When the V_N-Hᵢ complex in cubic BN [F-43m] (charge 0, C3v symmetry) is calculated with r2SCAN meta-GGA, the H–B bond length at the defect is 1.104 angstrom and the total spin magnetic moment is 0 μB.
We ran DFT (PBEsol) on a single Mg atom adsorbed on clean WC(0001) with W as the outermost layer (unreacted with the surface) (remark: the same calculation in r2SCAN+rVV10 missed its lab check) and found that its binding energy relative to the free atom (positive = bound) is 1.82 eV.